DFT results

oxygen vacancy in amorphous InGaZnO4 (cooling rate 270 K/ps), number of atoms: 168, sample index: 5 | r2SCAN (remark: a learned potential made the glass; not checked against measurements; the RPA puts such levels lower in energy; corrected for the glass's own relaxation) | +2/0 transition level depth below the conduction band edge, from the global-minimum site of each charge state: -0.05 eV